Calculated properties

1. Li$_4$ZrTiO$_6$ [C2]: vdW-DF-cx ΔH$_{mix}$ relative to Li$_2$TiO$_3$ (C2/c) and Li$_2$ZrO$_3$ (C2/c) 6.201 meV/atom